First-principles data

Within r²SCAN+SOC, Sr₃Ga₂SnGe [Imm2] is found to have an average DOS within approximately ±0.2 eV of the Fermi level of 0.269 states/eV per atom.